Within DFT-LDA, monoclinic rubidium ruthenium sulfide (RbRuS₂) (C2/c) is found to have a calculated band-gap energy of 0.0 eV.